DD-PBE0 on HSE06 geometries predicts that Si-site C (C_Si) in beta-trisilicon tetranitride (charge +1, spin 1/2, about Cs symmetry, nucleus: N with 3 Si at 1.73 Å, 2.8 Å from the atom with the most spin, mean of 2 alike) has a ¹⁴N isotropic hyperfine coupling constant of 1.26 MHz, a dipolar hyperfine coupling T of ¹⁴N (A∥ = A_iso + 2T) of 1.11 MHz, a ¹⁴N nuclear quadrupole coupling constant of -2.32 MHz and a ∫(ρ↑ − ρ↓) dV over the atom's Voronoi cell of 0.015 electrons.